First-principles data

Crystal & System & Theory & Remark & Arrhenius parameter E_a of molecular desorption at 250 °C [eV] & log10 k_des (k_des in s⁻¹) for desorption of the intact molecule at 150 °C & log10 k_des (k_des in s⁻¹) for desorption of the intact molecule at 250 °C \\
\hline
amorphous SiO2 with 4.1 OH per nm², carrying the product of O-H* + Ru(EtCp)(NC4H4) → O-Ru(EtCp)* + pyrrole & H2 adsorbed, 1.45 nm² cell & transition-state theory on optB88-vdW//r²SCAN+rVV10 & not checked against measurements; one patch of a glass that a learned potential made; the precursor's own reaction is doubtful; the slab has a lower form & 0.25 & 12.2 & 12.8 \\